DFT results

rhombohedral elemental fluorine (#166), at p = 2 GPa by LC-ωPBE (remark: doubtful: the result may owe much to the strain of another method's geometry) → calculated smallest direct gap 11.77 eV
monoclinic Ag<sub>2</sub>HgCl<sub>2</sub>Br<sub>2</sub> (#5) by r2SCAN → lattice constant a 8.433 Å, lattice constant c 5.986 Å, density 5.145 g/cm³, mean distance to the nearest neighbour 2.582 Å, β of the conventional cell 133.8 °
D022 niobium trialuminide (#139) by LDA → volume 15 Å³ per atom
Ni2AuIn (P4/mmm) by PBEsol → density of states within about 0.2 eV of the Fermi level 0.327 states/eV per atom, shear modulus (Hill average) 67.56 GPa, Young's modulus (Hill average) 179.1 GPa, elastic constant C11 252.0 GPa, elastic constant C12 118.2 GPa, elastic constant C13 146.6 GPa
hexagonal chromium carbide CrC<sub>2</sub> (#191) by LDA (remark: not the ground state) → net magnetic moment 0.0 μB per atom
trigonal bismuth oxysulphide (#164), (0001)-plane biaxial strain: -1% by SOGGA11 (remark: without LO-TO splitting) → highest zone-center phonon frequency 376 cm⁻¹
TiTa2W3 (P4/mmm) by optPBE-vdW → volume 17 Å³ per atom
tetragonal ordered K<sub>2</sub>RbAu<sub>2</sub>Br<sub>0.5</sub>Cl<sub>0.5</sub> (#119) by mBEEF → formation energy -0.9 eV per atom